DFT results

D019 Ti₃Sn, Pb atom occupying a Sn lattice site, 1 of 6 replaced by PBEsol → substitution energy 0.94 eV
tetragonal MgLa₂Ir₃Ge₄ (space group No. 115), Cd atom occupying a Mg lattice site, 1 of 4 replaced by AM05 (remark: doubtful: it includes the strain energy of another functional's geometry) → substitution energy 0.47 eV